HISS predicts that a substitutional Fe impurity at the Hf site (Fe_Hf) in monoclinic HfO2 (net spin 4 μB at charge 0 and 5 μB at charge -1) (remark: the spin is unsure; the host also self-traps holes; such barriers missed their lab check, and real ones can be far lower) has a classical capture barrier from the configuration-coordinate curves (hole capture at charge -1) of 0.00 eV and a Marcus capture barrier (hole capture at charge -1) of 0.01 eV.